Simulation summary

Task: estimate the r²SCAN+U+rVV10 result for Ca1 Cl8 Fe2 (C2/c).
Answer: K0 12 GPa

Task: estimate the r²SCAN+U result for Fe1 O1 (C2/c).
Answer: K0 162 GPa
When Fe1 O1 (wüstite, Fm-3m) is measured, the bulk modulus is 154 GPa (298 K, Drickamer press XRD compression).

Task: estimate the r2SCAN result for MgCr2S4 (C2/m).
Answer: K0 71 GPa

Q: What does r²SCAN+U+rVV10 give for Br12 Mn5 Sr1 (C2/m)?
A: The K0 is 20 GPa.

Q: What does r2SCAN give for Ba1 O6 Pt2 (P-31m)?
A: The K0 is 96 GPa.

Task: estimate the r²SCAN+rVV10 result for S3 Te3 Ti2 (Pm).
Answer: K0 35 GPa

Task: estimate the r2SCAN result for Ag1 Cu1 Hg1 S4 Si1 (Pc).
Answer: K0 70 GPa

Q: What does r2SCAN give for Fe2 Ga3 Mn1 (P4/mmm)?
A: The K0 is 124 GPa.

Q: What does r2SCAN give for La1 O6 Ru1 Sr1 Zn1 (Pc)?
A: The K0 is 156 GPa.

Q: What does r²SCAN+rVV10 give for Ba1 Ga1 (R-3m)?
A: The K0 is 20 GPa.

Task: estimate the r²SCAN+rVV10 result for Cd2 S1 Te2 Zn1 (Cmc2_1).
Answer: K0 52 GPa

Q: What does r2SCAN give for NaMgSb (P4/nmm)?
A: The K0 is 29 GPa.